Calculations on ordered FeAsSb0.25P0.75 (space group Cm) with PET-OMat-S (machine-learned potential) yield a transverse speed of sound in a polycrystal of 3.822 km/s and an elastic Debye temperature of 511.9 K. Calculations on TiNb2Co4Ge4 (space group Imm2) with MACE-MPA-0 (machine-learned potential) yield a transverse speed of sound in a polycrystal of 3.247 km/s and an elastic Debye temperature of 448.9 K. Calculations on Ba6ScPbO2 (space group Fm-3m) with vdW-DF yield a transverse speed of sound in a polycrystal of 1.670 km/s and an elastic Debye temperature of 169.2 K. With PBEsol, we obtain for K2CdSnS4 (space group C2) a transverse speed of sound in a polycrystal of 1.742 km/s and an elastic Debye temperature of 191.1 K. Calculations on SnNi2S3 (space group P-3m1) with PBEsol yield a transverse speed of sound in a polycrystal of 2.335 km/s and an elastic Debye temperature of 306.1 K. With MACE-MPA-0 (machine-learned potential), we obtain for Ca2Zn4AlSn3 (space group C222) a transverse speed of sound in a polycrystal of 1.969 km/s and an elastic Debye temperature of 231.6 K. Calculations on ordered Ga0.25Al0.75As0.5Sb0.5 (space group Pm) with r2SCAN yield a transverse speed of sound in a polycrystal of 2.981 km/s and an elastic Debye temperature of 333.0 K. Calculations on Ta5WPt2 (space group P-4m2) with PET-OMAD-S (machine-learned potential) yield a transverse speed of sound in a polycrystal of 2.258 km/s and an elastic Debye temperature of 295.1 K. Calculations on ordered Zn0.75Cd0.25S0.25Te0.75 (space group R3m) with PET-OMat-S (machine-learned potential) yield a transverse speed of sound in a polycrystal of 1.949 km/s and an elastic Debye temperature of 212.0 K. Calculations on Ti3Ni2AgAl15 (space group Cm) with EAM (force field) (remark: doubtful: it relaxed to a cell whose proportions differ from the given one's by over 8%) yield a transverse speed of sound in a polycrystal of 2.731 km/s and an elastic Debye temperature of 358.9 K. Calculations on ordered ScSi0.75Ge0.25 (space group Cm) with MACE-MPA-0 (machine-learned potential) yield a transverse speed of sound in a polycrystal of 4.283 km/s and an elastic Debye temperature of 533.8 K. Calculations on Zr4Cu3AuAlGa3 (space group R3m) with r2SCAN yield a transverse speed of sound in a polycrystal of 2.900 km/s and an elastic Debye temperature of 364.1 K.